DFT results

Pb2TiSnO6 (#25)
functional: vdW-DF-cx
computed band-gap energy: 1.7 eV

Ga2AsN (#160)
functional: DFT-PBE
computed band-gap energy: 0.0 eV

HfPtS4 (#10), (100) biaxial strain, ε = -1.2%
functional: LAK
computed band-gap energy: 1.1 eV

Sc4In2AlN7 (#160), uniaxial [0001] strain of -1.5%
functional: DFT-PBE
computed band-gap energy: 1.0 eV

Co2Pd3Si10 (#139), (001) biaxial strain, ε = -0.8%
functional: AM05
computed band-gap energy: 0.0 eV

Rb3Ge3Br2ClI6 (Cm), -1.5% biaxial strain in the (001) plane
functional: DFT-PBEsol
computed band-gap energy: 0.6 eV

SiP2O7 (P63/m), +2% biaxial strain in the (0001) plane
functional: WC
computed band-gap energy: 5.8 eV

GaAlN2 (#115)
functional: hybrid DFT (HSE06)
computed band-gap energy: 4.0 eV

ZnSn2GeO4 (#8)
functional: DFT-PBEsol
computed band-gap energy: 1.2 eV

MgZnSSe (#156), uniaxial [0001] strain of +1.6%
functional: GW (G0W0@PBE)
computed band-gap energy: 3.1 eV

NiCu (#59), (001) biaxial strain, ε = +0.75%
functional: DFT-PBEsol
computed band-gap energy: 0.0 eV

InAlN2 (#8), uniaxial [100] strain of +3%
functional: DFT (LDA)
computed band-gap energy: 1.3 eV
expt.: Al0.5In0.5N (alloy, wurtzite, P63mc): optical gap 2.56 eV (film, sputtered on sapphire, degenerate n-type 10^20-10^21 cm-3, Burstein-Moss shifted)

Hf4SSe6Te (P3m1), -3% uniaxial strain along [1-100]
functional: PBE+D3(BJ)
computed band-gap energy: 0.0 eV

CsLuC2O6 (#15), uniaxial [100] strain of +2%
functional: r²SCAN+D4
computed band-gap energy: 5.0 eV

NaLi3Ta2Nb2O12 (#8)
functional: PBE0@PBE
computed band-gap energy: 6.3 eV

HfTiO4 (hafnium titanate) (#18)
functional: DFT-PBE
computed band-gap energy: 2.7 eV
expt.: HfTiO4 (orthorhombic, Pbcn): optical gap 3.42 eV (film, annealed, indirect allowed transition, XPS Hf:Ti 0.38:0.62, optical absorption)

Ge2Si3 (#160), (0001) biaxial strain, ε = +2%
functional: GFN1-xTB (tight binding)
computed band-gap energy: 0.3 eV

PdNiGe2 (#31), [001] axis strained by +2%, remaining dimensions unchanged
functional: DFT-PBE
computed band-gap energy: 0.0 eV

Nb2O5 (niobium pentoxide) (#25)
functional: PBE0@PBE
computed band-gap energy: 4.0 eV
expt.: Nb2O5 (amorphous): band gap 3.4 eV

MgZn3S2Se2 (#156)
functional: HSE06@PBE
computed band-gap energy: 2.6 eV

PbGeSi2O8 (#143)
functional: HSE06@PBE
computed band-gap energy: 3.7 eV

Zr11VO24 (#25), (001) in-plane biaxial strain of +3%, no out-of-plane cell relaxation
functional: HSEsol
computed band-gap energy: 2.8 eV

YSc6InN8 (#12)
functional: PW91
computed band-gap energy: 0.5 eV

HfNb2Mo3N6 (#187), ordering with P-6m2 symmetry, 0% of pairs unlike
functional: DFT-PBEsol
computed band-gap energy: 0.0 eV

Ba2TiNbO6 (#123), lattice fixed to that of Ba2HfNbO6
functional: AM05
computed band-gap energy: 0.0 eV

RuIn3 (#136), uniaxial [001] strain of -1.5%
functional: HSE06@PBE
computed band-gap energy: 0.6 eV

Nb5MoC3B3 (#156), external pressure of 5 GPa
functional: PW91
computed band-gap energy: 0.0 eV

BaSrCd4As4 (P-3m1), at 2 GPa
functional: PBE0@PBE
computed band-gap energy: 1.5 eV

La2ZnTi3O10 (I-4m2), +1% biaxial strain in the (001) plane, other dimensions held
functional: DFT-PBE
computed band-gap energy: 2.1 eV

Pt3SSe5 (#156)
functional: PW91
computed band-gap energy: 0.0 eV

full-Heusler Li2NaSb (#225)
functional: DFT-PBEsol
computed band-gap energy: 0.7 eV

SrPbTi2O6 (#123), uniaxial [001] strain of -2%
functional: DFT (r2SCAN)
computed band-gap energy: 2.2 eV
expt.: Pb0.5Sr0.5TiO3 (alloy): optical gap 3.55 eV (film)